DFT results

Zr(CH3CH(CH2)CH3)I3* → ZrI3* + CH3CH(CH2)CH3* on the Al-terminated D0_23-ZrAl3(110) surface; harmonic transition-state theory on optB88-vdW//rev-vdW-DF2 (remark: the same calculation in rev-vdW-DF2 missed its lab check on barriers; close to its periodic image, so may depend on the cell's size); log10(k1/s⁻¹), forward step, T = 200 °C: 7.2; log10(k1/s⁻¹), forward step, T = 300 °C: 8.2; log10(k1/s⁻¹), forward step, T = 400 °C: 8.9; log10 of the backward rate constant in site⁻¹ s⁻¹ at 300 °C and unit coverages: 8.2
the reaction Ru(Me-amd)2(CO)2* → Ru(Me-amd)2(CO)* + CO* on Ru(0001) precovered with 13.2 Al per nm², 1.59 nm² cell, Me-amd: N,N'-dimethylacetamidinate; harmonic transition-state theory on optB88-vdW//rev-vdW-DF2 (remark: the same calculation in rev-vdW-DF2 missed its lab check on clean surfaces' barriers; the surface itself rearranges; the search may have missed a lower arrangement of the layer; may be too fast, as any rise to the separated fragments isn't counted); log10(k1/s⁻¹), forward step, T = 200 °C: -6.8; log10(k1/s⁻¹), forward step, T = 300 °C: -4.0; log10(k1/s⁻¹), forward step, T = 400 °C: -2.1; log10 of the fraction of gas-phase collisions with the surface that lead to reaction at 300 °C: -8.6